Calculated properties

Task: estimate the rev-vdW-DF2//r2SCAN+rVV10 result for the etch step *IrCl3 + *Cl → IrCl4(g) (the Ir is an adatom, and takes Cl from the terrace) on Ir(111) bearing 3.9 terrace Cl per nm² (1.02 nm² cell) (remark: not checked against measurements; the open-shell product is less sure).
Answer: effective activation energy E_a,eff (largest uphill climb from any state to a later one, desorption included) 4.48 eV

Task: estimate the r2SCAN+rVV10 result for an unsupported (100) nanosheet comprising 8 cationic layers of t-Hf0.5Zr0.5O2 (P42/nmc) (indexed on a 3.6 × 3.6 × 5.2 Å cell, Hf and Zr in alternate planes, with 2 × (O replaced by 2 F) on each face per 37 Å² cell) (remark: not checked against measurements; it may have no barrier to the lower form; only metastable).
Answer: deviation of the cation interplanar spacing d_1,2 from its bulk value (planes indexed from the surface, averaged over the two film surfaces) -4.7 %, deviation of the cation interplanar spacing d_2,3 from its bulk value (planes indexed from the surface, averaged over the two film surfaces) 1.4 %, deviation of the cation interplanar spacing d_3,4 from its bulk value (planes indexed from the surface, averaged over the two film surfaces) -1.0 % and deviation of the cation interplanar spacing d_4,5 from its bulk value (planes indexed from the surface, averaged over the two film surfaces) 1.0 %

Task: estimate the LAK result for OsSi in Pm-3m (remark: not checked against measurements).
Answer: total Fermi surface area, summed over both spins 18.4 Å⁻², average carrier speed at the Fermi level 12.5 ×10⁵ m/s and Fermi-level DOS per atom 0.128 states/(eV atom)

Q: What does transition-state theory on rev-vdW-DF2//r2SCAN+rVV10 give for the reaction Si-H* + SiH4 → Si-SiH3* + H2 on Si(100) (2×1) reconstructed surface with every dimer atom capped by one H (1.18 nm² cell, gas at 10 Pa) (remark: this method missed its lab check on sticking probabilities; with estimated vibrations)?
A: The log10 of the rate constant from the adsorbed state in s⁻¹ at 250 °C is -11.1.

Q: What does rev-vdW-DF2 give for TiH(NH)F on N/Ti-terminated TiN(100) (remark: this method missed its lab check)?
A: The formation energy relative to Ti(s), HF(g), NH3(g) and H2(g) is -3.15 eV.

Q: What does DFT-r2SCAN give for Cu3Au-type HfRh3 (r2SCAN structure)?
A: The ρ₀λ figure of merit in the constant-mean-free-path approximation is 7.42 ×10⁻¹⁶ Ω m².

Q: What does r2SCAN ΔSCF on HSE06 geometries give for an In atom (bonded to 6 O at 2.08 to 2.46 Å; 3.5 Å into the amorphous InGa3Zn2O8 from the interface) in a stack of amorphous InGa3Zn2O8 with an amorphous HfO2 overlayer (remark: atoms' shifts narrowly missed their lab check; one small model of the interface)?
A: The ΔBE(In 3d) vs. the amorphous InGa3Zn2O8 interior mean is -0.12 eV.

Task: estimate the ωB97M-V//ωB97X-D3(BJ) result for the gas-phase dissociation WO2Et2⁺ (rearranged) → WO2Et⁺ + C2H5 (remark: not checked against measurements).
Answer: dissociation energy at 0 K 2.03 eV